Calculated properties

We ran r2SCAN-D4/SMD//B3LYP-D4 with 12 explicit outer waters on the aqueous half-reaction [Cu(C3H4N2)(H2O)4]²⁺ + e⁻ ⇌ [Cu(C3H4N2)(H2O)2]⁺ + 2 H2O (ligand, in any protonation state: imidazole) (remark: the method's mean absolute error on like measurements is 0.30 V; a structure keeps a stray imaginary mode) and found that its E°_red (vs. SHE) is 0.09 V.

We ran r2SCAN-D4/SMD//B3LYP-D4 with no outer waters and a literature proton hydration energy on the aqueous half-reaction [TiCl(H2O)5]³⁺ + e⁻ ⇌ [TiCl(H2O)5]²⁺ (remark: the same calculation in ωB97M-V/SMD missed its lab check; the method's mean absolute error on like measurements is 0.26 V) and found that its E°_red (vs. SHE) is 1.41 V.

When the aqueous half-reaction [Cu(C5H7NO4)(H2O)3] + e⁻ ⇌ [Cu(C5H7NO4)(H2O)]⁻ + 2 H2O (ligand, in any protonation state: L-glutamate) is calculated with PBE0-D3(BJ)/SMD//B3LYP-D4 with 12 explicit outer waters (remark: the method's mean absolute error on like measurements is 0.19 V), the E°_red (vs. SHE) is 0.21 V.

When the aqueous half-reaction [Cu(C6H5N3)(H2O)5]²⁺ + e⁻ ⇌ [Cu(C6H5N3)(H2O)2]⁺ + 3 H2O (ligand, in any protonation state: benzotriazole) is calculated with r2SCAN-D4/SMD//B3LYP-D4 with 12 explicit outer waters (remark: the method's mean absolute error on like measurements is 0.30 V), the E°_red (vs. SHE) is 0.33 V.

When the aqueous half-reaction [MoO3F2(H2O)]²⁻ + e⁻ ⇌ [MoO2F2(OH)2]³⁻ is calculated with ωB97M-V/C-PCM//B3LYP-D4 with no outer waters and a literature proton hydration energy (remark: the same calculation in ωB97M-V/SMD missed its lab check), the E°_red (vs. SHE) is -1.61 V.

We ran ωB97M-V/SMD//B3LYP-D4 with no outer waters and a literature proton hydration energy on the aqueous half-reaction [Cu(N2H4)(H2O)5]²⁺ + e⁻ ⇌ [Cu(N2H4)(H2O)2]⁺ + 3 H2O (ligand, in any protonation state: hydrazine) (remark: this method missed its lab check; the method's mean absolute error on like measurements is 0.49 V) and found that its E°_red (vs. SHE) is 0.66 V.

We ran r2SCAN-D4/SMD//B3LYP-D4 with no outer waters on the aqueous half-reaction [Ce(OH)4(H2O)2] + H⁺ + e⁻ ⇌ [Ce(OH)3(H2O)3] (remark: the same calculation in ωB97M-V/SMD missed its lab check; the method's mean absolute error on like measurements is 0.26 V; Ce's f orbital was held fixed, which can move it by several kJ/mol) and found that its E°_red (vs. SHE) is -0.04 V.

When the aqueous half-reaction [Fe(NO3)(H2O)5]²⁺ + e⁻ ⇌ [Fe(NO3)(H2O)5]⁺ (ligand, in any protonation state: nitrate) is calculated with LC-ωPBE-D3(BJ)/SMD//B3LYP-D4 with no outer waters and a literature proton hydration energy (remark: the same calculation in ωB97M-V/SMD missed its lab check; the method's mean absolute error on like measurements is 0.44 V), the E°_red (vs. SHE) is 1.80 V.